Computed values

Zn3Se2Te (Pmm2, orthorhombic) by PET-OMat-S (machine-learned potential) -> bulk elastic modulus 50 GPa
Zr4TiAg (P4/mmm) by DFT-PBEsol -> bulk elastic modulus 105 GPa
AgCuZnGeSe4 (I-4, tetragonal) by DFT-PBEsol -> bulk elastic modulus 65 GPa
Rh2ZnSi (P4/mmm, tetragonal) by DFT-HSE06 -> bulk elastic modulus 203 GPa
W2Nb2CN3 (Amm2) by MACE-MPA-0 (machine-learned potential) -> bulk elastic modulus 297 GPa
TiAg3Se4 (P-43m, cubic) by MACE-MPA-0 (machine-learned potential) -> bulk elastic modulus 15 GPa
RhPt (P4/nmm) by DFT-PBEsol -> bulk elastic modulus 293 GPa
SrB2C2 (I4/mcm, tetragonal) by SG4 -> bulk elastic modulus 135 GPa
TiRuCu (I4mm, tetragonal) by DFT-PBEsol -> bulk elastic modulus 195 GPa
NbGa (Cmcm, orthorhombic) by DFT-HSE06 -> bulk elastic modulus 170 GPa
KRbI2BrCl (P1) by DFT-PBEsol -> bulk elastic modulus 11 GPa
Pt3In2Cu (P-3m1, trigonal) by PET-OMAD-S (machine-learned potential) -> bulk elastic modulus 162 GPa
Li5AgIn2Al4Se12 (I-4, tetragonal) by MACE-MPA-0 (machine-learned potential) -> bulk elastic modulus 35 GPa
Hf4Mo (I4/m) by MACE-MPA-0 (machine-learned potential) -> bulk elastic modulus 121 GPa
Nb3Te2 (I4/mmm, tetragonal) by rVV10 -> bulk elastic modulus 62 GPa
InGaAl2P2Sb2 (Pm, monoclinic) by DFT-PBEsol -> bulk elastic modulus 62 GPa
Al5PBi2Sb2 (Imm2, orthorhombic) by PET-OMat-S (machine-learned potential) -> bulk elastic modulus 49 GPa
As5P3 (P3m1, trigonal) by rVV10 -> bulk elastic modulus 30 GPa
cubic CsCdCl3 by PET-OMAD-S (machine-learned potential) -> bulk elastic modulus 33 GPa
Y4ZrTa3As4 (C2/m, monoclinic) by DFT-PBEsol -> bulk elastic modulus 117 GPa
Ta4Nb2C5N (Cm, monoclinic) by DFT-PBEsol -> bulk elastic modulus 309 GPa
CaMn2Si2N (I4/mmm, tetragonal) by DFT-PBEsol (remark: not the ground state) -> bulk elastic modulus 143 GPa
Rb2SeF4Br2 (I4/mmm, tetragonal) by SevenNet-l3i5 (machine-learned potential) -> bulk elastic modulus 14 GPa
Ni4In5Sn3 (P-43m, cubic) by MACE-MPA-0 (machine-learned potential) -> bulk elastic modulus 73 GPa
CsRbK2Au2Sb2 (Pm, monoclinic) by MACE-MPA-0 (machine-learned potential) -> bulk elastic modulus 18 GPa
Ti4C2PSe (P-6m2, hexagonal) by DFT-PBEsol -> bulk elastic modulus 189 GPa
MnFeO3 (R3, rhombohedral) by SevenNet-0 (machine-learned potential) -> bulk elastic modulus 116 GPa
InPbS3 (P-31m, trigonal) by rVV10 -> bulk elastic modulus 28 GPa
SrAl2Te2Se2 (Pnc2, orthorhombic) by MACE-MPA-0+D3(BJ) (machine-learned potential) -> bulk elastic modulus 30 GPa
ZrHfZn (I4mm, tetragonal) by DFT-HSE06 -> bulk elastic modulus 108 GPa
Ga4AlAs5 (I-4, tetragonal) by PET-OMAD-S (machine-learned potential) -> bulk elastic modulus 64 GPa
NaCuS (P-6m2, hexagonal) by PET-OMat-S (machine-learned potential) -> bulk elastic modulus 52 GPa